DFT results

Q: What does HSE06 on r²SCAN geometries give for an O atom (bonded to 4 In at 2.05 to 2.29 Å) in In2O3 in the amorphous state (defect-free, melt-quenched sample 3) (remark: such values missed their lab check; a learned potential made the glass)?
A: The C_Q (e²qQ/h) of ¹⁷O is -2.03 MHz.

Q: What does B3LYP-D4/C-PCM give for the third transition state in the aqueous cleavage of the Si-F bond of Si(OH)3-F by water (helped by NH3) (3 further explicit waters, etchant at 1 mol/L, associative path; at this point: Si-F breaks)?
A: The interatomic distance r(Si-F) for the bond to the departing group is 2.308 angstrom and the magnitude of the imaginary wavenumber is 167 cm⁻¹.

Q: What does rev-vdW-DF2 give for adsorbed CH3F on bare Ru(0001) (molecularly adsorbed at 0.99 per nm²) (remark: the same calculation in r2SCAN+rVV10 missed its lab check)?
A: The E_ads (negative for stable adsorption) is -0.28 eV.

Q: What does DFT-r2SCAN give for the point defect P_O in corundum (Al2O3) (ground-state configuration in each charge state) (remark: not checked against measurements)?
A: The P_min (q = -1, EF at VBM), lowest principal value of the elastic dipole tensor Pij (P > 0 for expansion) is 19.9 eV, the second-largest principal value of the elastic dipole tensor Pij at q = -1 with the Fermi level at the valence band edge (positive sign for expansion) is 32.7 eV and the largest eigenvalue of the defect force-dipole tensor at charge -1, with the Fermi level at the valence band edge (positive when the defect expands the lattice) is 41.4 eV.

Q: What does r²SCAN molecular dynamics give for one impact of a neutral 15 eV Ar atom on bare W(110) slab (normal incidence, aimed 0.1 Å from the center of the widest gap in the top layer, impact parameters 1.57 and 1.73 Å to two top-layer W atoms, slab temperature 0 K, depth measured from the topmost host atom (negative above it)) (remark: one trajectory, not a mean)?
A: The kinetic energy (KE) of the substrate atoms at a simulation time of 1.3 fs is 0.00 eV, the kinetic energy (KE) of the substrate atoms at a simulation time of 8.9 fs is 0.00 eV, the kinetic energy (KE) of the substrate atoms at a simulation time of 16.6 fs is 0.00 eV, the kinetic energy (KE) of the substrate atoms at a simulation time of 24.5 fs is 0.01 eV, the kinetic energy (KE) of the substrate atoms at a simulation time of 33 fs is 0.08 eV and the kinetic energy (KE) of the substrate atoms at a simulation time of 44.5 fs is 1.42 eV.

Q: What does PBE0-D3(BJ)//ωB97X-D3(BJ) give for the gas-phase dissociative ionization e⁻ + InMe2(OPh) → InMe2 + OPh⁺ + 2 e⁻ (remark: not checked against measurements)?
A: The Eth (thermochemical, 0 K) is 11.45 eV.

Task: estimate the r²SCAN-D4//ωB97X-D3(BJ) result for the gas-phase dissociation SiH2(OiPr) → SiH(OiPr) + H (remark: not checked against measurements).
Answer: bond cleavage energy at 0 K 2.54 eV

Task: estimate the RPBE//rev-vdW-DF2 result for HCOO adsorbed on Ir(211) (1.09 nm² surface supercell).
Answer: Ē_f per adsorbate (θ = 0.9 nm⁻², zero of energy: H2O(g), CH4(g), H2(g)) 1.18 eV, Ē_f per adsorbate (θ = 2.7 nm⁻², zero of energy: H2O(g), CH4(g), H2(g)) 1.20 eV, Ē_f per adsorbate (θ = 3.7 nm⁻², zero of energy: H2O(g), CH4(g), H2(g)) 1.46 eV, Ē_f per adsorbate (θ = 4.6 nm⁻², zero of energy: H2O(g), CH4(g), H2(g)) 1.61 eV, Ē_f per adsorbate (θ = 5.5 nm⁻², zero of energy: H2O(g), CH4(g), H2(g)) 1.71 eV and Ē_f per adsorbate (θ = 7.3 nm⁻², zero of energy: H2O(g), CH4(g), H2(g)) 2.23 eV